Q: What does r²SCAN+U give for monoclinic AgFeZr2F11 (C2/m)?
A: The computed min. direct gap is 3.18 eV.

Task: estimate the DFT-r2SCAN result for cubic Zr2FeIr (Fm-3m).
Answer: volume dependence of the magnetic moment, ∂ln m/∂ln V 1.95 and bulk modulus −V(∂P/∂V) 168 GPa

Q: What does DFT-r2SCAN give for CrRh4AgGa2 (P4/mmm)?
A: The average atomic basin volume of chromium from Bader analysis is 9.5 Å^3, the average atomic basin volume of rhodium from Bader analysis is 16.3 Å^3, the average atomic basin volume of silver from Bader analysis is 14.4 Å^3 and the average atomic basin volume of gallium from Bader analysis is 11.5 Å^3.

Task: estimate the DFT-r2SCAN result for rhombohedral Y2Zr3Zn2 (R3m).
Answer: bulk modulus 76 GPa

Task: estimate the DFT-r2SCAN result for monoclinic Sr4PtIn (C2/c).
Answer: computed bandgap 0.00 eV

Task: estimate the r²SCAN+rVV10 result for monoclinic RbGa3Br8 (C2/m).
Answer: average atomic basin volume of rubidium from Bader analysis 30.0 Å^3, average atomic basin volume of gallium from Bader analysis 17.1 Å^3 and average atomic basin volume of bromine from Bader analysis 39.5 Å^3

Task: estimate the DFT-r2SCAN result for orthorhombic ZnAl3 (Cmmm).
Answer: ε″ (interband, 3 eV) 8.5 and ε″ (interband, 5 eV) 1.4

Task: estimate the DFT-r2SCAN result for tetragonal RhPd4Pt5 (P4/mmm).
Answer: mean local plus induced spin moment per Rh atom 1.07 Bohr magnetons

Q: What does r²SCAN+rVV10 give for orthorhombic FrLi2Bi (Pmmn)?
A: The computed bandgap is 0.45 eV.

Q: What does DFT-r2SCAN give for Ca2RuO4 (I4/mmm)?
A: The ε″ (interband, 0.5 eV) is 1.5, the ε″ (interband, 0.75 eV) is 0.34, the ε″ (interband, 1 eV) is 0.15, the ε″ (interband, 1.25 eV) is 0.07, the ε″ (interband, 1.5 eV) is 0.01 and the ε″ (interband, 2 eV) is 0.04.

Task: estimate the DFT-HSE06 result for monoclinic HfTeSe4 (P2/m).
Answer: computed bandgap 1.20 eV

Q: What does DFT-r2SCAN give for SnCO3 (Pnma)?
A: The ΔE_f is -1.34 eV/atom.

Q: What does DFT-r2SCAN give for tetragonal Ni4Rh3Zn (I4/mmm)?
A: The volume-specific absorption cross-section σ_abs/V of a small sphere in H₂O (400–700 nm) is 12 μm²/μm³ and the volume-specific absorption cross-section σ_abs/V of a small sphere in H₂O (700–1350 nm) is 2.5 μm²/μm³.

Task: estimate the DFT-r2SCAN result for rhombohedral K2Sn(BO3)2 (R-3m).
Answer: principal component of the electric field gradient at the potassium site 1.61 ×10²¹ V/m², EFG asymmetry (K) 0.00, magnitude of e²qQ/h at the K site 2.35 MHz, highest pure quadrupole resonance frequency of potassium 1.17 MHz, principal component of the electric field gradient at the tin site 2.53 ×10²¹ V/m² and EFG asymmetry (Sn) 0.00

Q: What does DFT-r2SCAN give for Ca2NiAu3Ga4 (P-4m2)?
A: The bandgap calculated with spin–orbit coupling (SOC) is 0.00 eV.

Task: estimate the DFT-r2SCAN result for tetragonal Ti5B2Se (I4/mcm).
Answer: number of electrons in occupied 3d states per Ti atom 3.0, occupied Ti 3d band centre relative to E_F -1.56 eV, number of electrons in occupied 2p states per B atom 2.7, occupied B 2p band centre relative to E_F -2.88 eV, number of electrons in occupied 4p states per Se atom 4.4 and occupied Se 4p band centre relative to E_F -5.92 eV

Task: estimate the r²SCAN shifted to the HSE06 gap result for Ba3Ga2N4 (Pnna).
Answer: long-wavelength refractive index 2.45, optical dielectric constant 5.99, n(589 nm) 2.60, long-wavelength birefringence 0.070, double refraction for 589 nm light 0.080 and energy at which direct absorption first reaches 1 per micrometre 2.91 eV

Task: estimate the DFT-r2SCAN result for monoclinic Mg2Pt4Cu3 (C2/m).
Answer: optical reflectivity R at 450 nm 59 %, optical reflectivity R at 550 nm 63 %, optical reflectivity R at 633 nm 64 % and optical reflectivity R at 650 nm 65 %

Task: estimate the DFT-HSE06 result for cubic WTeO6 (Fm-3m).
Answer: computed min. direct gap 3.35 eV, bandgap calculated with spin–orbit coupling (SOC) 3.32 eV and computed spin-orbit-corrected direct band-gap energy 3.34 eV

Task: estimate the r²SCAN+U result for Mn3O4F2 (P-1).
Answer: elastic constant C24 -35.7 GPa, elastic constant C25 -7.4 GPa, elastic constant C26 -1.2 GPa, elastic constant C34 0.9 GPa, elastic constant C35 5.5 GPa and elastic constant C36 16.8 GPa

Task: estimate the DFT-r2SCAN result for rhombohedral Sc3GaO6 (R-3).
Answer: number of electrons in occupied 2p states per O atom 5.0 and DOS-weighted average of E − E_VBM over occupied O 2p states -1.75 eV

Q: What does DFT-r2SCAN give for orthorhombic YMgGaSn (Pmmm)?
A: The cell volume per atom is 22.4 Å3/atom.

Task: estimate the DFT-r2SCAN result for Ti2RhPd (P4/mmm).
Answer: cell volume per atom 15.1 Å3/atom

Q: What does DFT-r2SCAN give for tetragonal TiRhPtAl (I-4m2) (remark: metallic, and in good metals electrons carry most of the heat)?
A: The ratio of bulk to shear moduli (K/G) is 2.46, the longitudinal wave speed c_L is 5.56 km/s, the sound velocity v_T (shear mode) is 2.86 km/s, the average sound velocity is 3.20 km/s, the Debye temperature is 391 K and the minimum lattice thermal conductivity is 1.1 W/(m K).

Task: estimate the DFT-r2SCAN result for tetragonal Ca2MgPt3Al4 (P-4m2).
Answer: ω_p 5.02 eV, Fermi velocity v_F (rms) 6.17 ×10⁵ m/s, bulk resistivity × electron mean free path 12.4 ×10⁻¹⁶ Ω m², plasma frequency along the direction where it is lowest 3.26 eV, ħω_p (max) 5.70 eV and ρλ product along the best axis 9.56 ×10⁻¹⁶ Ω m²

Task: estimate the r²SCAN+rVV10 result for rhombohedral Na2HgZnBr6 (R32).
Answer: ΔE_f -1.13 eV/atom

Task: estimate the DFT-r2SCAN result for tetragonal Nb2CrRu (P4/mmm) (remark: metallic, and in good metals electrons carry most of the heat).
Answer: ratio of bulk to shear moduli (K/G) 2.53, longitudinal wave speed c_L 6.26 km/s, sound velocity v_T (shear mode) 3.18 km/s, average sound velocity 3.57 km/s, Debye temperature 429 K and minimum lattice thermal conductivity 1.1 W/(m K)

Q: What does DFT-r2SCAN give for orthorhombic MgHfPt (Pnma)?
A: The minimum Hf–Pt interatomic distance is 2.63 angstrom and the minimum Mg–Pt interatomic distance is 2.80 angstrom.

Task: estimate the DFT-r2SCAN result for tetragonal SrYAu2 (P4/mmm).
Answer: λ at the reflectance dip 480 nm and reflectance at the dip minimum 29 %

Q: What does r²SCAN+rVV10 give for C12H8N2O4S3 (P21212)?
A: The computed bandgap is 2.24 eV.

Task: estimate the DFT-r2SCAN result for rhombohedral ZnPtO3 (R-3).
Answer: ⟨q_Bader⟩(Zn) 1.38 e, ⟨q_Bader⟩(Pt) 1.60 e and ⟨q_Bader⟩(O) -0.99 e

Task: estimate the DFT-r2SCAN result for tetragonal Cu2ZnAlSe4 (I-42m).
Answer: width of the photon-energy range with hyperbolic dispersion 0.07 eV and mean interband ε″ (800–2500 nm) 3.9